Computed values

Q: What does HSE06 on r2SCAN+rVV10 geometries give for a rocksalt MgO/CaO (111) superlattice (alternating layers 3 and 1 cation planes thick, mechanically free) (remark: not checked against measurements)?
A: The total energy minus that of 0.75 rock-salt MgO + 0.25 rock-salt CaO is 152.0 meV per formula unit.